Task: estimate the r2SCAN meta-GGA result for an O atom (bonded to 2 In and 2 Ga; 2.59 Å from the defect) at an O vacancy holding two H (charge 0; as two H on metals; the missing O was bonded to 3 In and 1 Zn; nearest metals Zn at 1.9 Å, In at 2.2 Å, In at 2.2 Å, In at 2.3 Å and Zn at 3.0 Å) in amorphous form of InGaZnO4 (remark: not checked against measurements; a learned potential made the glass; with the core hole its sign may differ).
Answer: initial-state contribution to the O 1s binding energy shift from the average over O atoms in the defect-free film -0.48 eV and defect-induced initial-state shift in the O 1s binding energy of the same atom -0.12 eV

Task: estimate the PBEsol on HSE06 geometries result for the model's only O atom bonded to two In and two Zn in the amorphous InGaZnO4 in a stack of a-SiO2/a-InGaZnO4 stack (model 2) (remark: atoms' shifts narrowly missed their lab check; one small model of the interface).
Answer: initial-state XPS shift of the O 1s line relative to its mean position within the amorphous InGaZnO4 -0.42 eV

Task: estimate the r2SCAN meta-GGA result for an O atom (bonded to 1 In and 3 Zn; to 1 In and 4 Zn without the defect; 3.79 Å from the defect) at interstitial H (charge -1; as a hydroxyl; nearest metals In at 2.4 Å, Zn at 2.5 Å, Zn at 2.6 Å, Zn at 2.8 Å and Zn at 2.9 Å) in amorphous In-Zn oxide (In:Zn = 1:3) (remark: not checked against measurements; a learned potential made the glass; it may ionize in a larger cell; metals trap two of the electrons, and in HSE06 such forms are almost never as stable as charge +1; includes a lasting rearrangement of the glass; without the cell's charged background, about 0.2 eV higher per unit of positive charge; with the core hole its sign may differ).
Answer: initial-state contribution to the O 1s binding energy shift from the average over O atoms in the defect-free film -0.64 eV and defect-induced initial-state shift in the O 1s binding energy of the same atom -0.15 eV

Task: estimate the r2SCAN meta-GGA result for an O atom (bonded to 3 In and 1 Zn; 3.15 Å from the defect) at an O vacancy (charge +2; the missing O was bonded to 1 In and 2 Ga; nearest metals In at 2.1 Å, Ga at 2.6 Å, Ga at 2.7 Å, Zn at 3.2 Å and In at 3.3 Å) in amorphous InGaZnO_x (In/Ga/Zn molar ratio 2/1/1) (remark: not checked against measurements; a learned potential made the glass; without the cell's charged background, about 0.2 eV higher per unit of positive charge; with the core hole its sign may differ).
Answer: initial-state contribution to the O 1s binding energy shift from the average over O atoms in the defect-free film 0.28 eV and defect-induced initial-state shift in the O 1s binding energy of the same atom 0.13 eV

Q: What does r2SCAN meta-GGA give for an O atom (neighbours In at 2.02 Å (which has 4 O), In at 2.06 Å (6 O), In at 2.22 Å (6 O); 3.05 Å from the defect) at an O vacancy holding one H (charge +1; as H on metal; the missing O was bonded to 3 In and 1 Ga; nearest metals Ga at 1.8 Å, In at 2.3 Å, In at 2.4 Å, In at 2.8 Å and In at 3.7 Å) in amorphous indium gallium oxide with an atomic In:Ga ratio of 3:1 (remark: not checked against measurements; a learned potential made the glass; without the cell's charged background, about 0.2 eV higher per unit of positive charge; with the core hole its sign may differ)?
A: The initial-state contribution to the O 1s binding energy shift from the average over O atoms in the defect-free film is 0.45 eV and the defect-induced initial-state shift in the O 1s binding energy of the same atom is 0.15 eV.

Q: What does r2SCAN meta-GGA give for an O atom (bonded to 4 In; 3.18 Å from the defect) at an O vacancy holding two H (charge +2; as one H on metal and a hydroxyl; the missing O was bonded to 4 In; nearest metals In at 2.1 Å, In at 2.2 Å, In at 2.3 Å, In at 2.7 Å and In at 3.6 Å) in amorphous InGaZnO_x (In/Ga/Zn molar ratio 4/1/1) (remark: not checked against measurements; a learned potential made the glass; includes a lasting rearrangement of the glass; without the cell's charged background, about 0.2 eV higher per unit of positive charge; with the core hole its sign may differ)?
A: The initial-state contribution to the O 1s binding energy shift from the average over O atoms in the defect-free film is -0.21 eV and the defect-induced initial-state shift in the O 1s binding energy of the same atom is 0.00 eV.

Q: What does r2SCAN meta-GGA give for an O atom (bonded to 2 In, 1 Ga and 1 Zn; 3.60 Å from the defect) at an O vacancy (charge +2; the missing O was bonded to 3 In; nearest metals In at 2.3 Å, In at 2.5 Å, In at 3.0 Å, In at 3.2 Å and In at 3.3 Å) in amorphous InGaZnO_x (In/Ga/Zn molar ratio 5/1/6) (remark: not checked against measurements; a learned potential made the glass; includes a lasting rearrangement of the glass; without the cell's charged background, about 0.2 eV higher per unit of positive charge; with the core hole its sign may differ)?
A: The initial-state contribution to the O 1s binding energy shift from the average over O atoms in the defect-free film is 0.61 eV and the defect-induced initial-state shift in the O 1s binding energy of the same atom is 0.25 eV.

Q: What does r2SCAN meta-GGA give for an O atom (bonded to 2 In and 1 Ga; 2.82 Å from the defect) at an O vacancy (charge 0; the missing O was bonded to 3 Ga; nearest metals Ga at 1.5 Å, Ga at 1.7 Å, Ga at 2.5 Å, In at 3.0 Å and Ga at 3.3 Å) in amorphous indium gallium oxide with an atomic In:Ga ratio of 1:1 (remark: not checked against measurements; a learned potential made the glass; with the core hole its sign may differ)?
A: The initial-state contribution to the O 1s binding energy shift from the average over O atoms in the defect-free film is 0.31 eV and the defect-induced initial-state shift in the O 1s binding energy of the same atom is 0.42 eV.

Q: What does r2SCAN meta-GGA give for an O atom (bonded to 2 In and 2 Ga; 3.51 Å from the defect) at interstitial H (charge -1; as H on metal; nearest metals Zn at 1.6 Å, In at 1.9 Å, Ga at 2.8 Å, In at 2.9 Å and In at 2.9 Å) in amorphous In-Ga-Zn oxide (In:Ga:Zn = 1:2:1) (remark: not checked against measurements; a learned potential made the glass; usually not the lowest form at this charge; without the cell's charged background, about 0.2 eV higher per unit of positive charge; with the core hole its sign may differ)?
A: The initial-state contribution to the O 1s binding energy shift from the average over O atoms in the defect-free film is -0.10 eV and the defect-induced initial-state shift in the O 1s binding energy of the same atom is -0.10 eV.

Task: estimate the r2SCAN meta-GGA result for an O atom (bonded to 3 In; 3.58 Å from the defect) at an O vacancy (charge 0; the missing O was bonded to 4 In; nearest metals In at 1.8 Å, In at 2.2 Å, In at 2.9 Å, In at 3.0 Å and In at 3.1 Å) in amorphous In2O3 (remark: not checked against measurements; a learned potential made the glass; it may ionize in a larger cell; includes a lasting rearrangement of the glass; with the core hole its sign may differ).
Answer: initial-state contribution to the O 1s binding energy shift from the average over O atoms in the defect-free film -0.08 eV and defect-induced initial-state shift in the O 1s binding energy of the same atom 0.12 eV

Q: What does r2SCAN meta-GGA give for an O atom (bonded to 2 In and 1 Ga; 3.86 Å from the defect) at an O vacancy holding two H (charge +2; as one H on metal and a hydroxyl; the missing O was bonded to 1 In and 3 Ga; nearest metals Ga at 1.9 Å, Ga at 2.2 Å, Ga at 2.3 Å, In at 2.5 Å and Ga at 3.6 Å) in amorphous indium gallium oxide with an atomic In:Ga ratio of 1:5 (remark: not checked against measurements; a learned potential made the glass; without the cell's charged background, about 0.2 eV higher per unit of positive charge; with the core hole its sign may differ)?
A: The initial-state contribution to the O 1s binding energy shift from the average over O atoms in the defect-free film is 0.03 eV and the defect-induced initial-state shift in the O 1s binding energy of the same atom is 0.33 eV.

Q: What does r2SCAN meta-GGA give for an O atom (bonded to 1 In, 1 Ga and 1 Zn; 2.92 Å from the defect) at interstitial H (charge +1; as a hydroxyl; nearest metals Zn at 2.3 Å, Zn at 2.4 Å, In at 2.7 Å, In at 2.8 Å and Ga at 2.9 Å) in amorphous InGaZnO_x (In/Ga/Zn molar ratio 4/2/3) (remark: not checked against measurements; a learned potential made the glass; the structure isn't a minimum in HSE06; includes a lasting rearrangement of the glass; without the cell's charged background, about 0.2 eV higher per unit of positive charge; with the core hole its sign may differ)?
A: The initial-state contribution to the O 1s binding energy shift from the average over O atoms in the defect-free film is -0.12 eV and the defect-induced initial-state shift in the O 1s binding energy of the same atom is 0.01 eV.